- elemental silicon (space group No. 227), tellurium replacing silicon at the Shockley partial of 90° character, Burgers vector 1/6⟨112⟩, line along ⟨110⟩, glide plane (111), core structure: glide set, with the single-period reconstruction, one defect per 15.4 Å of line: r2SCAN nearest-neighbour distance of Te in the bulk, charge state +2 2.63 angstrom, net charge on the tellurium atom from Löwdin population analysis, for the bulk defect with total charge +2 0.43 e